Formula & Space group & Case & Functional & Remark & Result \\
\hline
palladium silicide & P$\bar{6}$2m & Sn on the Pd site (Sn$_{Pd}$), lowest-energy inequivalent site & DFT (r2SCAN) & not checked against measurements & heat of solution of tin (references: bulk Sn and bulk Pd) 1.40 eV \\
HZO & Pc & W on the Hf site (W$_{Hf}$), polar orthorhombic phase, Hf and Zr on alternating (001) planes, -2 charge state, spin S = 1, ≈C1 symmetry & DD-PBE0 on HSE06 geometries & this charge is never the stable one & total spin-up minus spin-down population of the Hf atoms 0.04 electrons; total spin-up minus spin-down population of the O atoms 0.41 electrons; total spin-up minus spin-down population of the W atoms 1.58 electrons; total spin-up minus spin-down population of the Zr atoms -0.04 electrons \\
interstitial O in amorphous Ga-Zn oxide (Ga:Zn = 1:2) & - & at a site where it rests at charge 0 as a peroxide ion, with O bonded to Ga at 1.94 Å, Ga at 1.94 Å, and O bonded to Zn at 2.05 Å, Zn at 2.06 Å & HSE06 (relaxed in HSE06) & a learned potential made the glass; not checked against measurements, and a related check on crystals missed; one site in one model & (0/-1) level's depth below the conduction band minimum 1.49 eV; (0/-1) level relative to the valence band maximum 1.32 eV \\
NiCl$_2$ on Ni-terminated δ-Ni$_2$Si(100) (b < a < c setting) with 5.7 Cl nm⁻² preadsorbed & - & in-plane cell area 1.05 nm² & optB88-vdW//rev-vdW-DF2 & the same calculation in rev-vdW-DF2 missed its lab check on clean surfaces; an adsorbed state may be short-lived; it may split as it lands & adsorbate binding energy (negative = attractive) -3.18 eV; change in adsorbate binding energy from the clean surface (positive = weakened, negative = strengthened) 0.60 eV \\
the reaction 2 WOCl4(g) → W(s) + WO2Cl2(g) + 3 Cl2(g) & - & - & r2SCAN+rVV10//rev-vdW-DF2 & this method missed its lab check, putting depositions too far uphill & reaction energy without zero-point or thermal corrections 7.63 eV; reaction free energy ΔG(T = 200 °C, p$_i$ = 1 bar for each gas) 6.26 eV; reaction free energy ΔG(T = 300 °C, p$_i$ = 1 bar for each gas) 5.99 eV; reaction free energy ΔG(T = 400 °C, p$_i$ = 1 bar for each gas) 5.73 eV \\
diamond cubic silicon & Fd$\bar{3}$m & complex formed by a Se substitutional and a Ga substitutional (Se$_{Si}$–Ga$_{Si}$), N↑ − N↓ equivalent to 0 μB at q = +1 and 1 μB at q = 0 & hybrid DFT (HSE06) & such barriers missed their lab check, and real ones can be far lower & electron capture barrier from Marcus theory (initial charge state +1) 0.13 eV \\
Al$_2$O$_3$/GaN(0001) with N_O near the interface & - & interface 2, GaN (000$\bar{1}$) (N face)/amorphous Al$_2$O$_3$, d = 1.1 Å into the Al$_2$O$_3$, site bonded to 3 Al atoms & hybrid DFT (HSE06) & one site in one model; this method missed its lab check; includes rebonding & mass-weighted atomic displacement on charge capture or emission, ΔQ (+1/0) 5.4 amu^½ Å \\
HCOOH* → HCO* + OH* on C$_6$H$_6$/Mo(110) (C$_6$H$_6$ precoverage = 1.7 nm⁻²) & - & in-plane cell area 1.75 nm² & rev-vdW-DF2 & this method missed its lab check on clean surfaces' barriers; the clean surface's cell may differ in width & transition-state energy relative to that on the clean surface, both referenced to the gas phase -0.09 eV \\
dissociation of adsorbed CHCH$_2$NH$_2$ into adsorbed CCH$_2$NH$_2$ and H on the Co/Si-terminated CoSi$_2$(110) surface & - & - & harmonic transition-state theory on rev-vdW-DF2 & this method missed its lab check on barriers; a much lower path may exist & decadic logarithm of the forward rate coefficient in s⁻¹ at 200 °C -0.4; decadic logarithm of the forward rate coefficient in s⁻¹ at 300 °C 2.1; decadic logarithm of the forward rate coefficient in s⁻¹ at 400 °C 3.8; common logarithm of the rate constant of the back reaction in s⁻¹ per site, at 300 °C and unit coverages 7.4 \\
Ga replacing As near the interface between an Al$_2$O$_3$ overlayer and cation-terminated In$_{0.5}$Ga$_{0.5}$As(001) & - & at a depth of 0.7 Å in In$_{0.5}$Ga$_{0.5}$As from interface 2 with Al$_2$O$_3$, bottom In$_{0.5}$Ga$_{0.5}$As(001) face with cation termination, site with bonds to 2 Ga and 2 In & HISS & one site in one model; a metastable level in HSE06; includes a wider rearrangement of the stack; the defect moves or rebonds away from this site; not converged with the cell's size; the same calculation in HSE06 missed its lab check & (+2/+1) charge transition level above the VBM of In$_{0.5}$Ga$_{0.5}$As 0.84 eV; (+1/0) charge transition level above the VBM of In$_{0.5}$Ga$_{0.5}$As 0.56 eV \\
interfacial Ta in the Rh(111)/Si$_3$N$_4$(0001) coincidence interface (beta polymorph of Si$_3$N$_4$) & - & 1 solute per 1.56 nm², 25:3 surface unit cell match, twist angle 30°, Si$_3$N$_4$ strain 2% and 2% & DFT (PBEsol) & not checked against measurements; an idealized interface, with no sites tried inside the Si3N4 & solute segregation energy to the lowest-energy site from a substitutional site in bulk Rh (negative if bound) -0.54 eV \\
amorphous Ga-Zn-O with Ga:Zn = 5:1 & - & Ga atom (bonded to 4 O; 2.39 Å from the defect) at interstitial H (charge -1; as a hydroxyl; nearest metals Ga at 2.4 Å, Zn at 2.5 Å, Zn at 2.5 Å, Ga at 2.6 Å and Ga at 2.7 Å) & DFT (r2SCAN) & such values missed their lab check; a learned potential made the glass; metals trap two of the electrons; includes a lasting rearrangement of the glass & C_Q(⁷¹Ga) 13.0 MHz; electric-field-gradient (EFG) asymmetry η 0.74 \\
baddeleyite-type hafnia & - & complex formed by Si on the Hf site and Nb on the Hf site (Si$_{Hf}$–Nb$_{Hf}$), spin state with total moment 1 μB for defect charge 0 and 2 μB for defect charge -1, metastable form of the defect at charge 0 & HSE06 + one-dimensional multiphonon theory & such values missed their lab check badly, and real capture can be far faster & direct multiphonon electron capture cross-section at 300 K, charge state 0 4.7e-16 cm²; direct multiphonon electron capture cross-section at 150 K, charge state 0 5.2e-16 cm²; direct multiphonon electron capture cross-section at 450 K, charge state 0 5.1e-16 cm²; C$_n$ (300 K, direct multiphonon capture, defect charge q = 0 before capture) 4.4e-09 cm³/s; E$_σ$ for electron capture near 300 K, initial charge state q = 0 0.00 eV \\
the reaction Hf(N(CH3)2)3(Cp)* → Hf(cyclo[CCHCHCHCH])(N(CH3)2)3* + H* on Hf/N-terminated HfN(100) & - & - & r2SCAN+rVV10//rev-vdW-DF2 & this method puts whole depositions too far uphill; an adsorbate's ring lies on the surface, and has nearly left its metal & surface reaction energy ΔE, each adsorbate in its own cell -1.48 eV \\
ruthenium & P6$_3$/mmc & cleavage through a sheet of Zr on Ru sites in the (0001) plane, Γ_Zr = 3.95 nm⁻² (1 per 4 primitive 2D cells), cell charge q = 0, cleaved between atomic planes spaced by 2.13 Å & DFT (r2SCAN) & not checked against measurements & rigid ΔW$_{sep}$ per Zr atom (doped minus pure crystal) -0.70 eV; maximum traction under rigid separation 35.4 GPa; change in peak cohesive stress (σ$_{max}$ − σ$_{max}$,pure)/σ$_{max}$,pure -10.6 % \\
dehydrated amorphous SiO$_2$ with strained, exposed Si sites and 1.4 free OH/nm² & - & N atom (bonded to 2 C and Si, and to Si of the surface) of intact adsorbed SiH2(NEt2)2, coverage = 0.69/nm2 & r2SCAN on r2SCAN+rVV10 geometries & one small patch, and a learned potential made the glass; the surface is metastable, as it has a lower form; at best metastable, as a reacted form is lower & net Bader charge of the nitrogen atom in the ground state -1.57 e; QTAIM charge of N in the presence of the core hole, including the hole's charge -1.37 e; ΔN$_{Bader}$ of the adsorbate (core-hole state minus ground state, overestimates charge transfer) 0.15 \\
sphalerite (zinc sulphide) & - & Be interstitial migration, path: the lowest for long-range travel, charge +2 & DD-r2SCAN & not checked against measurements & minimum eigenvalue of ΔP$_{ij}$ = P$_{ij}$(saddle) − ⟨P$_{ij}$(ground state)⟩, averaged over orientations, P being the elastic dipole tensor (positive for expansion) -2.0 eV; second-largest eigenvalue of the migration dipole tensor P$_{sad}$ − ⟨P$_{gs}$⟩, ground state averaged over its orientations, positive sign for dilation -0.1 eV; largest eigenvalue of ΔP$_{ij}$ = P$_{ij}$(saddle) − ⟨P$_{ij}$(ground state)⟩ averaged over orientations (positive for lattice expansion) 4.0 eV \\
N3 Ta4 & I4/mmm & Be interstitial migration, ordered-vacancy NaCl-type structure & DFT (r2SCAN) & - & QTAIM (Bader) net atomic charge of Be at the saddle point 0.75 e; magnetic moment of Be at the transition state 0 Bohr magnetons; relaxation volume at the saddle point 10.5 Å3; minimum Be-Ta distance at the transition state 2.04 Å \\
amorphous In-Ga oxide (In:Ga = 1:2) & - & O atom (bonded to 3 In and 1 Ga at 1.89 to 2.36 Å), defect-free, quenched sample 4 & LAK on r2SCAN geometries & such values missed their lab check; a learned potential made the glass; the sign means little, as η is near 1 & ¹⁷O quadrupole coupling constant (C_Q) 2.79 MHz \\
bare Pt(111) & - & reaction MoOCl4 → MoOCl3* + Cl* (dissociative adsorption), 1.07 nm² cell & RPBE//r2SCAN+rVV10 & not checked against measurements; its electronic state is in doubt & reactant adsorption energy (negative if bound) 0.22 eV \\
hexagonal lanthana & P$\bar{3}$m1 & complex formed by Hf on the La site and Al on the La site (Hf$_{La}$–Al$_{La}$), charge +1, atom: O with 1 Al at 1.80 Å, 1 Hf at 2.12 Å and 2 La at 2.48 to 2.49 Å, 1.8 Å from the defect & r2SCAN ΔSCF & such values missed their lab check & O 1s core-level shift relative to the same site in the perfect crystal 0.92 eV; O 1s core-level binding energy shift relative to the average over O sites in the perfect crystal 1.05 eV; initial-state contribution to the O 1s core-level shift relative to the same site in the perfect crystal 0.41 eV; screening contribution to the O 1s binding-energy shift with respect to the corresponding site in the pristine crystal 0.51 eV \\
V_Se+F near the a-Al$_2$O$_3$/1L-WSe$_2$ interface & - & 1.6 Å from interface 1, on the WSe$_2$ monolayer side & HISS & one site in one model; includes a wider rearrangement of the stack; not checked against measurements & energy required to remove the F atom to a free neutral atom at fixed defect charge 0 4.18 eV; energy required to remove the F atom to a free neutral atom at fixed defect charge -1 5.42 eV; energy required to remove the F atom to a free neutral atom at fixed defect charge -2 6.02 eV; passivation energy relative to a free F atom (positive for binding), E$_F$ at the valence-band edge of monolayer WSe$_2$ 4.89 eV; binding energy (positive if bound) relative to a free F atom, Fermi level at mid-gap of monolayer WSe$_2$ 5.17 eV \\
glassy In$_2$O$_3$ & - & O atom (bonded to 3 In; to 4 In without the defect; 2.52 Å from the defect) at an O vacancy (charge +2; the missing O was bonded to 3 In; nearest metals In at 2.1 Å, In at 2.2 Å, In at 2.5 Å, In at 3.4 Å and In at 3.8 Å) & DFT (r2SCAN) & such values missed their lab check; a learned potential made the glass & ¹⁷O quadrupole coupling constant (C_Q) 4.26 MHz; electric-field-gradient (EFG) asymmetry η 0.35 \\
Rh(EtCp)(cod) adsorbed on Rh(211) precovered with 7.9 NH per nm² & - & 1.78 nm² cell, cod: 1,5-cyclooctadiene & optB88-vdW//rev-vdW-DF2 & the same calculation in rev-vdW-DF2 missed its lab check on clean surfaces; an adsorbate's ring lies on the surface, and has nearly left its metal; an adsorbed state may be short-lived; it binds differently on the clean surface & change in adsorbate binding energy from the clean surface (positive = weakened, negative = strengthened) 2.00 eV \\